{"formula": "β-gallium monosulfide", "xc": "r2SCANh", "Debye temp. [K]": 250, "expt.": "Debye temperature 215 K (hexagonal)"}